Calculated properties

[MACE-MPA-0 (machine-learned potential)] K2UO4 (Cmmm): bulk modulus = 37 GPa
[r2SCAN] VRh7 (P-6m2): bulk modulus = 280 GPa
[PBEsol] zirconium silicate (I4₁/amd): bulk modulus = 221 GPa [measured: bulk modulus 227 GPa (zircon)]
[PBEsol] TaRhNi₂ (P4/mmm): bulk modulus = 260 GPa
[rVV10] MoSeTe (P3m1), at the lattice parameters of MnSeTe: bulk modulus = 55 GPa
[r²SCAN+rVV10] PbMgSe2 (Pmmn): bulk modulus = 25 GPa
[MACE-MPA-0 (machine-learned potential)] ZrRuCoGa (P-42m): bulk modulus = 184 GPa
[r2SCAN] CsBiS₂ (R3m), at the lattice parameters of RbBiS₂: bulk modulus = 54 GPa
[PBEsol] Ba₂SrGaO (P4/mmm): bulk modulus = 38 GPa
[BLYP] Ag3TlHfS4 (P-43m): bulk modulus = 26 GPa
[HSE06] CsAsCl₆ (F-43m), at the lattice parameters of CsVCl₆: bulk modulus = 5 GPa
[PBEsol] Y2CrPt3Si4 (P-4m2): bulk modulus = 161 GPa